| formula | case | functional | remark | infrared intensity (per cell, field normal to the surface) [km/mol] |
|---|---|---|---|---|
| α-cristobalite SiO2(101) with a single-silanol density of 4.9 nm⁻² | band of the bend of CH bonded to two C and Hf (the 6th highest in wavenumber of 7 such; one mode per cell) at the reacting site after the step O-H* + Hf(MeCp)2Me(OMe) → O-Hf(MeCp)Me(OMe)* + MeCpH, 1.6 nm² supercell | DFT (PBEsol) | not checked against measurements; the product may have lower forms | 10 |